First-principles data

Formula  Symmetry  Theory  Remark  Theoretical lowest unoccupied minus highest occupied band energy on the Brillouin-zone sampling grid (can exceed the band gap, 0 if smaller than 0.1 eV) [eV]
Co4Si16Sm3  I4/mmm  GGA-PBE  4f levels left out  0.00
Cr6In11Lu5  Amm2  GGA-PBE  -  0.00
Co2LiO6V  C2/m  PBE+U  -  1.58
Ag3CsGd2Te5  Cmcm  PBE+U  -  1.01